Computed values

5L MoS2 with AbA/CaC/BcB/CaC/AcA stacking, site order: bottom to top, uppercase = anion / optB86b-vdW (remark: not checked against measurements; this method probably binds layers somewhat too strongly) / interlayer binding energy per interface: 25.26 meV/Å^2